Computed values

## monoclinic Ga2AlP3 (gallium aluminum phosphide) (space group Cc), (010) face, 5.8 Å film
PBEsol results
electron affinity (EA): 5.08 eV

## orthorhombic Ca2ZnO3 (calcium zinc oxide) (space group Immm), (100) face, 9.7 Å film
vdW-DF3-opt2 results
electron affinity (EA): 2.71 eV

## orthorhombic AcBr2I (010) surface (space group Cmcm), 12.2 Å film
TASK results
electron affinity (EA): 2.30 eV

## tetragonal LaAgF4 (lanthanum silver fluoride) (space group P4/mmm), (101) face, 9.9 Å film
PBEsol results
electron affinity (EA): 3.29 eV

## CoCl3 (cobalt chloride), sheet
r²SCAN results
electron affinity (EA): 5.24 eV

## α-quartz SiO2 (space group P3221), (0001) surface, 5.5 Å film
LDA results
electron affinity (EA): 4.55 eV
measured: SiO2 (amorphous): electron affinity 0.9 eV (298 K)

## t-NbLaO4 (101) surface, 4.9 Å film
PBEsol results
electron affinity (EA): 2.54 eV

## tetragonal Ga2MgGeN4 (100) surface (space group I-42m), 11.4 Å film
PBEsol results
electron affinity (EA): 5.83 eV

## orthorhombic ZnHgSSe (110) surface (space group P2221), 8.1 Å film
WC results
electron affinity (EA): 4.38 eV

## monoclinic Mg2ZrO4 (magnesium zirconium oxide) (space group C2/m), (010) face, 8.3 Å film
r²SCAN+rVV10 results
electron affinity (EA): 2.34 eV

## monoclinic PdAgO2 (palladium silver oxide) (space group C2/m), (100) face, 17.2 Å film
PBEsol results
electron affinity (EA): 4.19 eV

## FrScSe2 (space group P63/mmc), (11-20) surface, 4.0 Å film
r²SCAN results
electron affinity (EA): 2.19 eV

## monoclinic ScO2 (scandium oxide) (space group C2/m), (010) face, 10.1 Å film
HSE06 results
electron affinity (EA): 1.32 eV

## rhombohedral Th2S2SeH2 (space group R-3m), sheet, 1 layer
rVV10 results
electron affinity (EA): 4.62 eV

## CoPSe (space group P213), (001) surface, 11.0 Å film
LDA results
electron affinity (EA): 5.04 eV

## monoclinic Fr2Na3Br5 (francium sodium bromide) (space group C2/m), (010) face, 4.7 Å film
r²SCAN results
electron affinity (EA): 1.12 eV

## tetragonal AcSbOSe2 (space group P4/nmm), sheet, 1 layer
LDA results
electron affinity (EA): 5.12 eV

## monoclinic AgCdInSe3 (silver cadmium indium selenide) (space group Cm), (010) face, 8.5 Å film
PBEsol results
electron affinity (EA): 4.44 eV

## monoclinic ordered Hg0.75Zn0.25S (010) surface (space group Cm), 4.0 Å film
r²SCAN results
electron affinity (EA): 4.12 eV

## MgCd2Cl6 (magnesium cadmium chloride), sheet
HSEsol results
electron affinity (EA): 3.42 eV

## monoclinic MgY2Te4 (magnesium yttrium telluride) (space group C2/m), (001) face, 13.1 Å film
BEEF-vdW results
electron affinity (EA): 4.66 eV

## LaSbO4 (space group C2/c), (001) surface, 8.2 Å film
HISS results
electron affinity (EA): 2.78 eV

## RbNaO (space group P4/nmm), (100) surface, 4.0 Å film
HSE06 results
electron affinity (EA): 0.93 eV

## tetragonal AgBaSF (100) surface (space group P4/nmm), 8.4 Å film
PBEsol results
electron affinity (EA): 2.46 eV

## FeGeO3 clinopyroxene (001) surface, 10.0 Å film
HSE06 results
electron affinity (EA): 4.16 eV

## Ti2TeSe6, vanadium substituting for tellurium in a sheet, 1 in 5
r²SCAN+D3(BJ) results
electron affinity (EA): 5.55 eV

## monoclinic Ga4In2Te3S3 (space group Cm), sheet, 1 layer
rVV10 results
remark: doubtful
electron affinity (EA): 4.58 eV

## tetragonal NaAg2Cl3 (sodium silver chloride) (space group I4/mmm), (001) face, 16.4 Å film
r²SCAN results
electron affinity (EA): 3.92 eV

## orthorhombic MgF2 (magnesium fluoride) (space group Pbcn), (010) face, 8.3 Å film
r²SCAN results
electron affinity (EA): 1.61 eV

## Ba2MgF6 (barium magnesium fluoride), (100) film, about 8 Å thick (on the ordered crystal's own axes), with Br for the outermost F
N12 results
electron affinity (EA): 2.00 eV

## SnGe3 (space group R3m), (11-20) surface, 4.2 Å film, hydrogen-capped
LDA results
electron affinity (EA): 3.31 eV

## ordered GaTe0.5S0.5, neutral missing sulfur atom in a sheet, 32-atom cell
PBEsol results
electron affinity (EA): 4.60 eV